Computed values

DFT (PBE) predicts that cubic PdCd3 (space group Pm-3m) has a min. optical phonon freq. at Γ (imag. as negative) of 84.59 cm-1.
DFT (PBEsol) predicts that CuPt-ordered Ga0.5Al0.5As (+3.6% uniaxial strain along [0001], other dimensions held) has a min. optical phonon freq. at Γ (imag. as negative) of 67.94 cm-1.
r2SCAN meta-GGA gives monoclinic MgYGaSnN4 (space group Pm) a min. optical phonon freq. at Γ (imag. as negative) of 102.4 cm-1.
DFT (PBE) predicts that trigonal Cu2InGaO4 (space group P-3m1) (+0.8% biaxial strain in the (10-10) plane) has a min. optical phonon freq. at Γ (imag. as negative) of 46.16 cm-1.
DFT-LDA gives monoclinic ordered Sn0.25Ge0.75Se (space group Pm) a min. optical phonon freq. at Γ (imag. as negative) of 35.38 cm-1.
non-SCC DFTB+LJ (tight binding) gives a freestanding sheet of BN a min. optical phonon freq. at Γ (imag. as negative) of 707.6 cm-1.
DFT (PBEsol) gives BaCuTeF (space group P4/nmm) a min. optical phonon freq. at Γ (imag. as negative) of -33.26 cm-1.
DFT (PBE) predicts that cubic Ta2MoLi (space group Fm-3m) (on the lattice of Ta2MoZn) has a min. optical phonon freq. at Γ (imag. as negative) of 98.05 cm-1.
PET-OMat-S (machine-learned potential) gives monoclinic MoTiN2 (space group C2) a min. optical phonon freq. at Γ (imag. as negative) of -173.7 cm-1.
PBE+D3(BJ) predicts that tetragonal LiAlI4 (space group P-4m2) has a min. optical phonon freq. at Γ (imag. as negative) of 15.32 cm-1.
DFT (PBE) gives tetragonal WRu2Co (space group P4/mmm) a min. optical phonon freq. at Γ (imag. as negative) of 114.2 cm-1.
DFT (PBE) gives SrC2 (space group I4/mmm) (on the lattice of CaC2) a min. optical phonon freq. at Γ (imag. as negative) of 238.1 cm-1 and a direction-averaged optical dielectric constant of 4.059.
MACE-MPA-0 (machine-learned potential) gives orthorhombic ScTaO4 (space group Pnc2) a min. optical phonon freq. at Γ (imag. as negative) of 123.5 cm-1.
MACE-MPA-0 (machine-learned potential) predicts that NiAs-type NiTe (space group P6_3/mmc) (-0.5% biaxial strain in the (0001) plane) has a min. optical phonon freq. at Γ (imag. as negative) of 85.52 cm-1.
PET-OMat-S (machine-learned potential) predicts that trigonal RuCoIrSi6 (space group P3m1) has a min. optical phonon freq. at Γ (imag. as negative) of 74.65 cm-1.
DFT (PBEsol) predicts that a sheet of SbInSe2Te (+1% biaxial strain in its plane) has a min. optical phonon freq. at Γ (imag. as negative) of 25.73 cm-1.
DFT (PBEsol) gives trigonal CuIn2 (space group P-3m1) (at 4 GPa) a min. optical phonon freq. at Γ (imag. as negative) of 65.46 cm-1.
r2SCAN meta-GGA gives CuPt-ordered In0.5Ga0.5Sb a min. optical phonon freq. at Γ (imag. as negative) of 38.32 cm-1.
DFT (PBEsol) predicts that tetragonal perovskite BaTiO3 (-1% uniaxial strain along [001]) has a min. optical phonon freq. at Γ (imag. as negative) of -144.9 cm-1.
DFT (PBE) predicts that LaAgOS (space group P3m1) (+0.8% biaxial strain in the (0001) plane) has a min. optical phonon freq. at Γ (imag. as negative) of 20.95 cm-1.
PET-OMat-S (machine-learned potential) predicts that tetragonal Sr2MnCoO6 (space group P4/mmm) has a min. optical phonon freq. at Γ (imag. as negative) of 107.7 cm-1.
DFT (PBEsol) gives a freestanding sheet of HfSTe a min. optical phonon freq. at Γ (imag. as negative) of 73.65 cm-1.
PET-OMat-S (machine-learned potential) predicts that chalcopyrite AgInSe2 (+2% biaxial strain in the (001) plane, other dimensions held) has a min. optical phonon freq. at Γ (imag. as negative) of 33.32 cm-1.
MACE-MPA-0 (machine-learned potential) predicts that monoclinic ordered Sn0.5Si0.5Se2 (space group C2) has a min. optical phonon freq. at Γ (imag. as negative) of -34.06 cm-1.
DFT (PBEsol) gives CsCl-type YZn (+1% biaxial strain in the (111) plane) a min. optical phonon freq. at Γ (imag. as negative) of 137.9 cm-1.
GFN1-xTB (tight binding) gives TiS2 (space group P-3m1) (+0.5% biaxial strain in the (0001) plane) (remark: doubtful: it relaxed to a cell whose proportions differ from the given one's by over 8%) a min. optical phonon freq. at Γ (imag. as negative) of 220.9 cm-1.
SevenNet-l3i5 (machine-learned potential) predicts that monoclinic Sr2HfMoN4 (space group C2/m) has a min. optical phonon freq. at Γ (imag. as negative) of -165.2 cm-1.
MACE-MPA-0 (machine-learned potential) predicts that rhombohedral PbHgSe2 (space group R-3m) has a min. optical phonon freq. at Γ (imag. as negative) of 30.84 cm-1.
DFT (PBE) gives tetragonal K2CdHgCl6 (space group P4/mmm) a min. optical phonon freq. at Γ (imag. as negative) of -38.65 cm-1.
PET-OMAD-S (machine-learned potential) gives Au2CuInSn (space group P3m1) a min. optical phonon freq. at Γ (imag. as negative) of 50.60 cm-1.
PET-OMAD-S (machine-learned potential) gives trigonal In5AlP3As3 (space group P3m1) a min. optical phonon freq. at Γ (imag. as negative) of 30.76 cm-1.
PET-OMat-S (machine-learned potential) gives hexagonal Ni3AgCuIn (space group P-6m2) a min. optical phonon freq. at Γ (imag. as negative) of -80.70 cm-1.